Calculated properties

[PBEsol ΔSCF on r2SCAN+rVV10 geometries] hydroxyl-covered m-HfO2(-111) with terminal OH at 2.3/nm², bridging OH at 2.3/nm² and H2O at 2.3/nm², N atom (in C9H17N2Zr; bonded to 2 C and Zr; N-C 1.45 Å, N-Zr 2.10 Å) of the adsorbed product of the step O-H* + ZrCp(NMe2)3 → O-Zr(C5H5)(NMe2)2* + HNMe2, coverage 0.76 per nm² (remark: its lab check passed, but had no case like this; the product may have lower forms): N 1s binding energy (referenced to the vacuum level of the adsorbate-free surface, calibrated to one measured line) = 402.16 eV
[PBEsol ΔSCF on r2SCAN+rVV10 geometries] structurally distorted (100)-oriented cubic TaN with a bare surface, surface N atom (bonded to 5 Ta, and to Ga of the adsorbate; 0.5 Å below the adsorbate-free surface's top heavy atom) beside intact adsorbed GaMe3, coverage 0.65 per nm² (remark: its lab check passed, but had no case like this; the thin slab distorts; the surface is metastable, as it has a lower form; the slab is probably too thin, so it may be 0.4 eV off): BE(N 1s) relative to the Fermi edge with single-line experimental calibration = 397.95 eV, N 1s chemical shift referenced to the substrate's own N 1s line = -0.69 eV
[r2SCAN ΔSCF on r2SCAN+rVV10 geometries] hydroxylated α-Al2O3(0001) (15.3 bridging OH/nm²), N atom (in a molecule with no bond to the surface; bonded to 2 C and Si; accepting an H bond from O) of intact adsorbed trimethyl(pyrrolidino)silane, coverage 0.73 per nm² (remark: its lab check passed, but had no case like this): N 1s binding energy (referenced to the vacuum level of the adsorbate-free surface, calibrated to one measured line) = 402.78 eV
[RPBE ΔSCF on r2SCAN+rVV10 geometries] clean Mo(110), N atom (bonded to C and Mo, and to Mo of the surface; one of 2 alike) of intact adsorbed Mo(NtBu)2(NMe2)2, coverage 0.65 per nm² (remark: its lab check passed, but had no case like this; at best metastable, as a reacted form is lower): BE(N 1s) relative to the Fermi edge with single-line experimental calibration = 396.83 eV
[r2SCAN ΔSCF on r2SCAN+rVV10 geometries] bare Pt(111), N atom (in C5H16NSi2; bonded to H and 2 Si, and to Pt of the surface) of reacted SiMe3(NHSiMe3) (split into C5H16NSi2 (on Pt) and CH3 (on Pt)), coverage 0.94 per nm² (remark: its lab check passed, but had no case like this; other products may be lower): BE(N 1s) relative to the Fermi edge with single-line experimental calibration = 397.84 eV
[r2SCAN ΔSCF on r2SCAN+rVV10 geometries] bare (0001) β-Si3N4, surface N atom (bonded to 2 Si, and to C of the adsorbate; 0.2 Å below the adsorbate-free surface's top heavy atom) beside reacted octafluorocyclobutane (split into C4F5 (on N and Si) and 3 × F (on Si)), coverage 0.67 per nm² (remark: its lab check passed, but had no case like this; the surface is metastable, as it has a lower form; other products may be lower): N 1s binding energy (referenced to the vacuum level of the adsorbate-free surface, calibrated to one measured line) = 404.12 eV, N 1s chemical shift referenced to the substrate's own N 1s line = 1.49 eV, N 1s CLS in the initial-state approximation, relative to the substrate peak = 1.22 eV, N 1s final-state shift vs. the substrate line = 0.27 eV
[PBEsol ΔSCF on r2SCAN geometries] W(001)/Hf0.5Zr0.5O2 (orthorhombic)/W(001) + 6.0 O/nm², added N atom (bonded to 4 W at 1.90 to 2.17 Å; in the electrode's outer plane that the polarization points towards) at interstitial N (in the electrode's outer plane that the polarization points towards) in a stack (remark: atoms' shifts narrowly missed their lab check; one small model of the interface; the stack has a lower, rebuilt form; atoms move off their sites; the oxide's binding energies are probably too high): N 1s CEBE (zero at E_F, scale calibrated to one measured line) = 397.80 eV
[r2SCAN ΔSCF on HSE06 geometries] nitrided SiO2/Si(001), added N atom (bonded to 3 Si at 1.83 to 1.85 Å; 1.8 Å into the Si from the interface) at a Si dangling bond (backed by three Si) with N in place of the Si (charge 0; 1.8 Å into the Si from the interface) in a stack (remark: atoms' shifts narrowly missed their lab check; one small model of the interface): N 1s peak position in binding energy (zero at the Si VBM, one-point experimental calibration) = 397.38 eV